formula, symmetry, case, lab value, method, remark, result
trigonal TaW3S2Se4Te2, P3m1, -, -, rev-vdW-DF2, -, volume per atom 21.3 A^3/atom
cubic AlIrVLi, F-43m, -, -, PBEsol, without LO-TO splitting, highest optical phonon frequency at Γ 481 1/cm
HgAlInS2Te2, C2, -, -, mBJ, -, effective mass of electrons 0.23 m_e
Y2TiLi6, P6/mmm, -, -, HISS, -, net magnetic moment μ 0.21 Bohr magnetons per atom
Pd5Al2, C2/c, -, -, r2SCAN, -, E_f -0.68 eV/atom
orthorhombic Al4CuPtLa2, Amm2, -, -, SevenNet-l3i5 (machine-learned potential), -, E_f -0.71 eV/atom
tetragonal Sr4PBiS, I4mm, at 3 GPa, -, HSE06, -, effective mass of electrons 0.14 m_e
tetragonal Ga4CuIr3La2, P-4m2, -, -, HSEsol, -, mean density of states in a window of roughly ±0.2 eV centred on E_F 0.569 states/eV per atom
orthorhombic antimony triselenide, Pnma, +4.5% shear strain between [001] and [010], unstrained Sb2Se3 (Pnma): electron mass 2.2 m_e, r2SCAN+D3(BJ), -, effective mass of electrons 0.34 m_e
tetragonal AgCrTi2, P4/mmm, on the lattice of Zr2CrAg, -, AM05, -, mean density of states in a window of roughly ±0.2 eV centred on E_F 1.046 states/eV per atom
BeAs2, P21/c, at 5 GPa, -, HSE06, -, effective mass of electrons 0.45 m_e
monoclinic Ni3SbI3, Pm, -, -, PET-OMat-S (machine-learned potential), -, shear modulus (VRH average) 12.49 GPa; Hill-averaged Young's modulus 33.63 GPa; ν_VRH 0.347; polycrystalline P-wave velocity 2.920 km/s; v_t (polycrystal) 1.415 km/s; elastic Debye temperature θ_D 160.2 K
hexagonal GaAlHf6, P-6m2, -, -, LAK, doubtful: it includes the strain energy of another functional's geometry, E_f -0.18 eV/atom
orthorhombic iron palladium, Pmma, -, -, PBEsol, -, volume per atom 13.2 A^3/atom
orthorhombic C2N2S3, Pnma, -, -, rVV10, -, E_f 0.29 eV/atom
monoclinic CoTi2Sb, P2_1/m, on the lattice of Zr2CoSb, -, PBEsol, -, bulk modulus B_0 52 GPa